Simulation summary

When the (001) surface of rock-salt AgCl in Fm-3m (13.6 Å film) is calculated with MACE-MPA-0 (machine-learned potential), the surface energy σ is 0.1 J/m^2.
When the La4ZnAl2 (10-11) surface in #166 (8.9-Å-thick slab) is calculated with rev-vdW-DF2 (remark: doubtful: it includes the strain energy of another functional's geometry), the surface energy σ is 1.1 J/m^2.
When the (100) surface of BaMgPt2Al in I-4m2 (8.6 Å film) is calculated with DFT (LDA) (remark: doubtful: it includes the strain energy of another functional's geometry), the surface energy σ is 1.2 J/m^2.
We ran SG4 on the Hf2Co3Al (10-10) surface in #194 (13.0-Å-thick slab) (remark: doubtful: it includes the strain energy of another functional's geometry) and found that its surface energy σ is 2.8 J/m^2.